Calculated properties

Within r2SCAN meta-GGA, NaSbO3 (Fd-3m) is found to have a density of 4.74 g/cm3, a ΔE vs. competing phases of 40 meV/atom and an atomization energy per atom of 4.18 eV/atom. In experiments on NaSbO3 (brizziite, R-3), the density is 4.95 g/cm³ (calculated from X-ray cell).
Within r2SCAN meta-GGA, Li2SrRh3 (P6/mmm) is found to have a density of 6.67 g/cm3, an atomization energy per atom of 3.71 eV/atom and a DOS at E_F of 0.42 per eV per atom.